DFT results

monoclinic Zr8C3N2 (space group C2/m)
functional: DFT (r2SCAN)
interband ε2 at 0.5 eV: 40
interband ε2 at 0.75 eV: 32
interband ε2 at 1 eV: 28
interband ε2 at 1.25 eV: 23
interband ε2 at 1.5 eV: 23
interband ε2 at 2 eV: 17

monoclinic Sc2TaNbC4 (space group P2/m)
functional: DFT (r2SCAN)
reflectance (λ = 450 nm): 40 %
reflectance (λ = 550 nm): 45 %
reflectance (λ = 633 nm): 47 %
reflectance (λ = 650 nm): 47 %

orthorhombic SrSbO2Cl (space group Cmcm)
functional: DFT (r2SCAN)
effective mass of electrons along the crystallographic c axis: 0.55 m_e
a-axis electron effective mass: 0.95 m_e
electron effective mass along b: 1.4 m_e

tetragonal Y2Ir3PdGe4 (space group P-4m2)
functional: DFT (r2SCAN)
electron occupation of the 4s subshell per germanium atom: 1.4
DOS-weighted average of E − EF over occupied Ge 4s states: -9.62 eV
electron occupation of the 4p subshell per germanium atom: 2.8
DOS-weighted average of E − EF over occupied Ge 4p states: -4.07 eV

tetragonal neptunium(IV) chloride (space group I41/amd)
functional: r²SCAN+rVV10
ΔE_hull: 0.0 meV per atom
E_coh: 4.21 eV atom⁻¹
crystal density: 4.92 g/cm^3
formation energy per atom including spin-orbit coupling: -2.177 eV atom⁻¹
experimental value: density = 4.96 g/cm³ (298 K), formation enthalpy = -992 kJ/mol (tetragonal, 298 K)

trigonal CsLiSnBr6 (space group P312)
functional: r²SCAN+rVV10 shifted to the HSE06 gap
direct optical absorption onset E_onset at 1 μm⁻¹: 3.22 eV
calculated optical absorption onset relative to Eg: 0.07 eV
direct optical absorption onset E_onset at 10 μm⁻¹: 3.41 eV
direct contribution to the absorption coefficient at 589 nm: 0.00 per μm
ideal solar cell efficiency for a 0.5 μm thick absorber with direct absorption only: 2.7 %

tetragonal SrPd2AlSn (space group P4/nmm)
functional: DFT (r2SCAN)
interband ε2 at 3 eV: 5.5
interband ε2 at 5 eV: 5.7

rhombohedral SrPd4O8 (space group R-3m)
functional: DFT (r2SCAN)
Neel temperature: 14 K
mean-field estimate of the ordering temperature: 35 K
paramagnetic Curie–Weiss temperature: -77 K